{"compound": "La2Ni", "space_group": "C2/m", "method": "r²SCAN", "C11 [GPa]": 42.5, "C12 [GPa]": 24.2, "C13 [GPa]": 18.5, "C22 [GPa]": 68.4, "C23 [GPa]": 29.7, "C33 [GPa]": 51.9}
{"compound": "CsCl-type ScPt", "method": "r²SCAN", "real part of the dielectric constant at a wavelength of 633 nm": -7.4, "imaginary part of the dielectric function at 633 nm": 7.5}
{"compound": "SrAsF5", "space_group": "Pbcm", "method": "r²SCAN", "As quadrupolar coupling magnitude [MHz]": 151, "highest As NQR frequency [MHz]": 75.5}
{"compound": "Cu6MnO8", "space_group": "Fm-3m", "method": "r²SCAN+U", "site-projected magnetic moment of Mn [μB]": 4.03}